Li on Zn's site next to Si on Zn's site in wurtzite ZnO (P63mc) (charge +1, Cs symmetry) was studied in PBEsol at r2SCAN's lattice (remark: further local modes may be missing), where its average distance between the defect Si atom and 4 neighboring O atoms equals 1.673 Å and its average distance between the defect Li atom and 3 neighboring O atoms equals 1.936 Å.